The N_O–Hf_Zr complex in monoclinic O2Zr [P2_1/c] (charge 0, spin 1/2, on the O site with 3 Zr at a mean 2.09 Å, about C1 symmetry, nucleus: Zr with 6 O at 2.04 to 2.27 Å and 1 N at 2.20 Å, 2.2 Å from the atom with the most spin) was studied in r2SCAN on HSE06 geometries (remark: this charge is never the stable one; the isotropic part lacks core polarization; in a test radical the isotropic part was over 25% off the all-electron value), where its axial hyperfine parameter b of ⁹¹Zr (defined by A∥ = a + 2b) equals 0.58 MHz.